Computed values

We ran DFT (r2SCAN) on orthorhombic ZrNiRhAu [Pmmm, #47] and found that its states at the Fermi level is 0.15 per eV per atom. We ran DFT (r2SCAN) on tetragonal Sr₂Ta₅O₉ [P4/mmm, #123] and found that its states at the Fermi level is 0.13 per eV per atom. When tetragonal La₂Y₂CSb₂ [I4/mmm, #139] is calculated with r2SCAN+rVV10, the states at the Fermi level is 0.82 per eV per atom. When Zr2MnIr [P4/mmm] is calculated with DFT (r2SCAN), the states at the Fermi level is 0.64 per eV per atom. We ran r2SCAN+rVV10 on orthorhombic Ca₃Cu₂ [Cmc2₁, #36] and found that its states at the Fermi level is 0.64 per eV per atom. When monoclinic TaIrSi [P2₁/m, #11] is calculated with DFT (r2SCAN), the states at the Fermi level is 0.32 per eV per atom. When rhombohedral AgTiS₂ [R3̄m, #166] is calculated with DFT (r2SCAN), the states at the Fermi level is 0.43 per eV per atom. When Sc3SiN [Pm-3m] is calculated with DFT (r2SCAN), the states at the Fermi level is 0.54 per eV per atom.